Calculations on Sc3Ni8In (space group R3m, #160) with r²SCAN yield a ΔHf of -0.44 eV/atom.

Calculations on CrMn3Pt12 (space group P4/mmm, #123) with r²SCAN yield a ΔHf of -0.47 eV/atom.

Calculations on GeSCl (space group Cm, #8) with r2SCAN+rVV10 yield a ΔHf of -0.63 eV/atom.

With r2SCAN+U, we obtain for KYbFeO3 (space group Cmcm, #63) a ΔHf of -2.27 eV/atom.

With r²SCAN, we obtain for LaPd3Zn9 (space group C2/m) a ΔHf of -0.40 eV/atom.

With r²SCAN, we obtain for Mg4IrCu2 (space group R-3m, #166) a ΔHf of -0.15 eV/atom.

With r²SCAN, we obtain for AlAsTe (space group Pca2_1, #29) a ΔHf of -0.35 eV/atom.

Calculations on Ra2LuTaO6 (space group Fm-3m, #225) with r²SCAN yield a ΔHf of -3.42 eV/atom.